At the LDA + Kubo-Greenwood on PBEsol geometries level, random substitution of rhodium by gallium in Rh [Fm-3m, #225] (c = 2.9/100 per lattice site, no phonons, direction-averaged) shows a residual resistivity ρ0 of 9.7 μΩ cm and a specific residual resistivity of the defects ρ0/c of 3.4 μΩ cm per % of sites.
At the r2SCAN + Kubo-Greenwood on PBEsol geometries level, random substitution of aluminum by germanium in NiAl [Pm-3m, #221] (12% of Al sites, equivalent to 6.1 per 100 total lattice sites, no thermal vibrations, isotropic average) shows a residual resistivity ρ0 of 3.5 μΩ cm and a specific residual resistivity of the defects ρ0/c of 0.57 μΩ cm per % of sites.
According to LDA + Kubo-Greenwood on PBEsol geometries, randomly located oxygen interstitial defects (O_i) in CoAl [Pm-3m, #221] (c = 2.8/100 per lattice site, FM starting guess, static ions, averaged over current directions, 1/ρ = 1/ρ_↑ + 1/ρ_↓) (remark: not checked against measurements; spin mixing could raise it; the interstitials may not be on their most stable site; another site could change it twofold or more) has a residual resistivity ρ0 of 95.1 μΩ cm and a specific residual resistivity of the defects ρ0/c of 34 μΩ cm per % of sites.
According to PBEsol + Kubo-Greenwood, random substitution of molybdenum by bromine in Mo [Im-3m, #229] (c = 3.0/100 per lattice site, no phonons, direction-averaged) has a residual resistivity ρ0 of 27.7 μΩ cm and a specific residual resistivity of the defects ρ0/c of 9.2 μΩ cm per % of sites.